When ZnSiP2 (I-42d) is measured, the formation enthalpy is -123.9 kJ/mol, or -0.321 eV/atom.
Q: What does PET-OMAD-S (machine-learned potential) give for trigonal ZnSiP₂ in P3m1, No. 156 (remark: doubtful: it includes the strain energy of another functional's geometry)?
A: The formation energy is -0.18 eV atom⁻¹.